DFT results

DFT-PBEsol run on CaAgBi [P6_3mc], (10-10) facet, film 4.2 angstroms in thickness finished: EA = 3.64 eV
GAM run on BeTlBr3 [C2/m], (001) facet, film 16.3 angstroms in thickness finished: EA = 2.81 eV
DFT-r2SCAN run on LiLa2O3H [Immm], (010) facet, film 9.3 angstroms in thickness finished: EA = 1.49 eV
DFT (LDA) run on AgAlS2 [Pna21], (100) surface, 16.4 Å film finished: EA = 4.51 eV
DFT-r2SCAN run on InGa2As2Sb [Imm2], (100) facet, film 6.3 angstroms in thickness finished: EA = 4.52 eV
HISS run on MgHg3SeTe3 [R3m], (11-20) surface, 9.1 Å film finished: EA = 4.02 eV
DFT-r2SCAN run on KInS [Cmcm], (001) surface, 15.0 Å film finished: EA = 2.84 eV
DFT-PBEsol run on BaWO4 [P2_1/m], (001) facet, film 7.3 angstroms in thickness finished: EA = 4.05 eV
AM05 run on MgZn2S3 [I-4m2], (100) facet, film 5.8 angstroms in thickness finished: EA = 3.25 eV
HISS+SOC run on ordered Pb2CdS1.5Se1.5 [C2/m], (010) facet, film 12.4 angstroms in thickness finished: EA = 3.71 eV
DFT-r2SCAN run on BeAg2I4 [I-42m], (101) facet, film 16.7 angstroms in thickness finished: EA = 3.15 eV
optB86b-vdW run on YAlO3, (010) surface slab, thickness t ≈ 11 Å (ordered-cell indices), S substitution at the outermost O sites finished: EA = 4.48 eV
DFT-HSE06 run on CsI2Br [Pnma], (001) surface, 14.5 Å film finished: EA = 3.66 eV
DFT-r2SCAN run on ordered AuBr0.5I0.5 [P4_2cm], atomically thin sheet, 2 ML (remark: doubtful) finished: EA = 2.97 eV
vdW-DF3-opt1 run on Ca2BiF [P2_1/c], (001) facet, film 13.8 angstroms in thickness finished: EA = 2.65 eV
r2SCAN+SOC run on CdInSbS [R3m], (11-20) facet, film 4.4 angstroms in thickness finished: EA = 3.30 eV
r2SCAN+D3(BJ) run on ordered In0.6Ga0.4As [C2], (100) facet, film 14.0 angstroms in thickness finished: EA = 3.55 eV
DFT-r2SCAN run on ZrSnO4 [C2/c], (001) facet, film 3.8 angstroms in thickness finished: EA = 3.71 eV
r2SCAN+D3(BJ) run on Ga3TeSeS [Cm], atomically thin sheet, 1L nanosheet (remark: doubtful) finished: EA = 3.53 eV
AM05 run on ordered AgCl0.5Br0.5 [Fmm2], (100) facet, film 11.2 angstroms in thickness finished: EA = 4.13 eV
DFT-PBEsol run on Mg2GeSi2O8 [C2/m], (001) surface, 15.2 Å film finished: EA = 4.18 eV
DFT-r2SCAN run on InAl2P2Sb [Imm2], (100) facet, film 12.3 angstroms in thickness finished: EA = 4.19 eV
LAK run on LaSbP2 [Cm], (010) facet, film 4.0 angstroms in thickness finished: EA = 4.79 eV
HSE03 run on MgCuAs [P3m1], (11-20) facet, film 4.1 angstroms in thickness finished: EA = 3.80 eV
DFT-r2SCAN run on beta-HCoO2, (11-20) facet, film 11.4 angstroms in thickness finished: EA = 4.96 eV
HSE12s run on MgAgP [F-43m], (110) facet, film 10.7 angstroms in thickness finished: EA = 3.79 eV
DFT-HSE06 run on TiGeN2O [Cc], (010) surface, 12.0 Å film finished: EA = 2.86 eV
DFT-HSE06 run on HfWTi2O8, (100) surface slab, ~10 Å thick ({100} of the parent tetragonal lattice), outermost O replaced by S (remark: doubtful) finished: EA = 5.64 eV
DFT-HSE06 run on Ba2PN3 [P-1], (001) facet, film 12.5 angstroms in thickness finished: EA = 0.93 eV
DFT-HSE06 run on Sc4BBr3Cl2 [C2/m], (010) facet, film 3.6 angstroms in thickness finished: EA = 2.54 eV
DFT-PBEsol run on RbScGeBr6 [P312], (11-20) facet, film 3.5 angstroms in thickness finished: EA = 3.44 eV
r2SCAN+D3(BJ) run on Y2OBr2 [C2/m], sheet, 2 layers finished: EA = 4.21 eV